rev-vdW-DF2//r2SCAN+rVV10 predicts that the reaction Si-H* + GeCl4 → Si-Cl* + GeHCl3 on H-terminated Si(100)-(2×1), one H per surface dimer atom (1.18 nm² supercell) (remark: r2SCAN+rVV10 missed its lab check on barriers) has an Ea from the adsorbed state of 1.21 eV and an ETS relative to the separated reactants of 0.89 eV.
r2SCAN+rVV10 gives the reaction Si-N + H2 → Si-H + H-N of one molecule with one Si-N bond in Si-rich a-SiN:H with 13 at.% H (Si52N56H16 model) (at one 1.79 Å bond picked as typical, with the attacked Si bonded to 1 H, 2 N and 1 Si, and the leaving N to 3 Si at angles of 108° and 115° to the bond, in the product) (remark: the glass is a bond-switching model) a distance between the attacked Si and the leaving N of 2.73 Å, a d(Si–H) between the attacked atom and the attacking atom from the molecule of 1.48 Å, an internuclear distance r between the attacking and transferred H atoms of the molecule of 2.21 Å and an interatomic distance between the departing N and the migrating H of 1.04 Å.
r2SCAN+rVV10 predicts that an unsupported (011) nanosheet comprising 8 cationic layers of orthorhombic Pca21-HfO2 (polarization along c, 1 Cl⁻ adsorbed on the positive surface and 1 H⁺ on the negative surface per 37 Å² cell) (remark: not checked against measurements) has a mean cation–O bond length for 2-coordinate O on the negatively polarized surface of 2.05 Å, a Bader charge averaged over O atoms bound to 2 cations on the face with negative polarization charge of -1.31 e, a mean cation–O bond length for 3-coordinate O on the negatively polarized surface of 2.11 Å, a Bader charge averaged over O atoms bound to 3 cations on the face with negative polarization charge of -1.31 e, an average M–OH distance for OH bridging 2 metal centers on the P− side of 2.19 Å and an avg. Bader partial charge of OH (bound to 2 cations, negative polar surface) of -0.71 e.
scalar-relativistic Hartree-Fock gives the isolated neutral N–Pb diatomic system (lowest-lying state found, measured from the free-atom dissociation limit) (remark: not checked against measurements; lacks spin-orbit coupling, which matters here) an interaction energy at a separation of 0.8 Å of 187.2 eV, an interaction energy at a separation of 0.9 Å of 117.9 eV, an interaction energy at a separation of 1 Å of 75.43 eV, an interaction energy at a separation of 1.1 Å of 48.30 eV, an interaction energy at a separation of 1.2 Å of 30.69 eV and an interaction energy at a separation of 1.3 Å of 19.25 eV.